{"compound": "FeAgSi2", "space_group": "Pmn21", "system": "at a pressure of 6 GPa", "method": "PBEsol", "net spin moment [Bohr magnetons per atom]": 0.25}
{"compound": "HfZr3O8", "space_group": "Amm2", "system": "(001) biaxial strain, ε = +1.5%", "method": "PBEsol", "calculated lowest direct band-gap energy E_dir [eV]": 3.859}
{"compound": "NbMo", "space_group": "Cmmm", "system": "(100) biaxial strain, ε = +1.5%", "method": "SCAN", "electronic density of states near the Fermi level (within about 0.2 eV) [states/eV per atom]": 0.630, "average Fermi velocity [10⁵ m/s]": 7.472, "E(ε) − E(0) [meV per atom]": 9.343, "mean in-plane stress σ_∥ (positive = tensile) [GPa]": 5.927}
{"compound": "SbP4TaO10", "space_group": "Pc", "system": "(010) biaxial strain, ε = -1%", "method": "HSE06+D3(BJ)", "calculated band gap [eV]": 2.62}
{"compound": "SnSi3Ge4", "space_group": "Amm2", "system": "+2.4% uniaxial strain along [010]", "method": "optB88-vdW", "calculated band gap [eV]": 0.00}
{"compound": "FePtNi2", "space_group": "P-6m2", "system": "uniaxial ε_[1-100] = +2.4%, ε_⊥ = 0", "method": "AM05", "electronic density of states near the Fermi level (within about 0.2 eV) [states/eV per atom]": 1.145, "average Fermi velocity [10⁵ m/s]": 2.760, "spin polarization P close to the Fermi level [%]": -65.99, "largest local magnetic moment (spin contribution) [Bohr magnetons]": 2.695}
{"compound": "Sc2Ge2Te5", "space_group": "P-3m1", "system": "ordered, space group P-3m1, 29% unlike pairs", "method": "LDA", "volume [A^3/atom]": 27.1}
{"compound": "AuMnC2O6", "space_group": "R-3", "method": "PW91", "electronic density of states near the Fermi level (within about 0.2 eV) [states/eV per atom]": 0.361, "spin polarization P close to the Fermi level [%]": 99.96, "largest local magnetic moment (spin contribution) [Bohr magnetons]": 3.968}
{"compound": "Nb2CrCo3", "space_group": "P63/mmc", "method": "r²SCAN", "formation energy [eV/atom]": -0.01}
{"compound": "ScRh6C2Te2", "space_group": "Pm", "method": "PBEsol", "electronic density of states near the Fermi level (within about 0.4 eV) [states/eV per atom]": 0.599}
{"compound": "fluorite-type silica", "method": "non-SCC DFTB (tight binding)", "total energy with respect to the P41212 structure [meV per atom]": 1594}
{"compound": "TaNbC2", "space_group": "P-6m2", "method": "PBEsol", "mass density [g/cm3]": 10.90, "average nearest-neighbour interatomic distance [angstrom]": 2.255, "a-axis lattice constant [angstrom]": 3.026, "unit cell dimension c [angstrom]": 17.15, "average C-site bond length (6 nearest neighbors) [angstrom]": 2.258}